Ga5AlN3Sb3 (Cm), (010) surface, 16.7 Å film by HSE => mean distance to the closest neighbouring atom 2.107 Å, slab thickness between the outermost nuclei 16.37 Å, shortest interatomic distance 1.853 Å
Cu7Ni2 (P-31m), (10-10) slab, film 7.5 angstroms in thickness by EAM (force field) => surface energy γ 2.43 J m⁻²
W7Mo5 (Cmmm), neutral W vacancy (site 1 of 3), 24-atom cell by r²SCAN => density of electronic states g(E) within roughly 0.4 eV on either side of the Fermi level 0.554 states/eV per atom
CSi3Sn (R3m) by HSE => theoretical energy gap 0.00 eV
Ba8Mg (I4/mmm) by BEEF-vdW => theoretical energy gap 0.00 eV
CaGeO3 perovskite (Pnma), P incorporated on the O sublattice (4-fold site), 1/24 substitution by WC (remark: doubtful: it includes the strain energy of another functional's geometry) => energy of substitution 7.18 eV
stannite-type CdCu2Se4Sn, Mn incorporated on the Cu sublattice, with 10% manganese by GGA-PBEsol (remark: doubtful: the moment doesn't fit the electron count, so bands are partly filled on this k-mesh) => theoretical E_LUMO − E_HOMO 0.000 eV
MoNb3W4 (P4/mmm), neutral antisite W on the Nb sublattice (site 1 of 2), 32-atom simulation cell by HSE => density of electronic states g(E) within roughly 0.4 eV on either side of the Fermi level 0.414 states/eV per atom
CsCuK4O2Se (P4/mmm), As incorporated on the O sublattice, 1/8 substitution by SCAN+rVV10 => cell spin magnetic moment 1 μ_B, largest on-site spin moment 0.243 μ_B
NSSc4 (C2/m), (010) slab, film 5.0 angstroms in thickness by r²SCAN => surface energy γ 1.58 J m⁻²
Co6MgP4 (P-6m2) by r2SCAN+SOC => density of electronic states g(E) within roughly 0.4 eV on either side of the Fermi level 0.543 states/eV per atom
CNTaTi (R3m), neutral interstitial B atom, 28-atom simulation cell by r²SCAN => maximum atomic displacement in the host lattice 0.591 Å
HfS4Sn (P3m1), Lu incorporated on the Hf sublattice (site 1 of 2), 1/6 substitution by vdW-DF-cx (remark: doubtful: it includes the strain energy of another functional's geometry) => energy of substitution 0.43 eV
GaPd4SnZn2 (P4/mmm), neutral antisite Sn on the Pd sublattice, 32-atom host supercell, chemical potentials taken from the elemental phases by MACE-MPA-0 (machine-learned potential) => ΔEf 2.15 eV
LaCo (P63/mmc), neutral Co-on-La antisite, 32-atom cell by SOGGA => density of electronic states g(E) within roughly 0.4 eV on either side of the Fermi level 0.921 states/eV per atom, electron spin polarization in an energy window around EF -11.84 %, largest on-site spin moment 1.488 μ_B
ClNa3O4W (P4/nmm) by HSE => theoretical largest eigenvalue gap in the neighborhood of the Fermi level 6.268 eV, theoretical E_LUMO − E_HOMO 6.268 eV